Simulation summary

Compound; Space group; Method; Average electron effective mass [m0]
RbGdTe2O8; C2/c, No. 15; r2SCAN meta-GGA; 0.54
Na3Y2BiSe6; C2/m; r2SCAN+rVV10; 0.78
CsCaUBr6; P-31c; r2SCAN+U; 10.00
PbCH5SBr3; Pm, No. 6; r2SCAN meta-GGA; 0.35
CdB12H12; Cc, No. 9; r2SCAN+rVV10; 3.30
Mn4OF6; P6_3mc, No. 186; r2SCAN+U; 0.52
ScGeNbO6; P42nm; r2SCAN meta-GGA; 1.40
Co3Ti(PO4)4; Pm, No. 6; r2SCAN+U; 20.00
VCrAl; I4mm, No. 107; r2SCAN meta-GGA; 0.68
Hf2ON2; P2_1/m, No. 11; r2SCAN meta-GGA; 0.57
Rb5KF6; C2/m; r2SCAN meta-GGA; 0.50
Pa3TeBr7; P3m1, No. 156; r2SCAN+rVV10; 6.90